formula & symmetry & theory & result \\
\hline
Mg9Se8I2 & P-3m1 & DD-RSH-CAM with spin-orbit coupling & computed difference between the lowest direct and fundamental band gaps (E_dir − E_g) in DD-RSH-CAM 0.03 eV \\
Hg4As2IBr & Pmma & r2SCAN+rVV10 & volume per atom 31.9 Å3/atom \\
Hf2SeS & P-6m2 & r2SCAN, from the Fermi surface & mean intraband plasma frequency 1.02 eV \\
BaThS3 & Cmcm & a calculation of effective masses (r2SCAN on HSE06's structure, without spin-orbit coupling) & average effective mass of holes 1.95 m0; electron density-of-states effective mass 0.69 m0; smallest principal value of the conduction-band effective mass tensor 0.47 m0; electron effective mass in the heaviest direction 1.01 m0; vertical energy gap from the conduction band edge to the next band up 0.72 eV; m*_DOS of holes (r2SCAN) 7.08 m0 \\